Computed values

SrMg3O4 (Pm-3m) / rigid-ion Morse (force field) (remark: doubtful: the cell and its end members may not have kept one structure) / ΔH_mix relative to SrO (Fm-3m) and MgO (Fm-3m) 337.5 meV per atom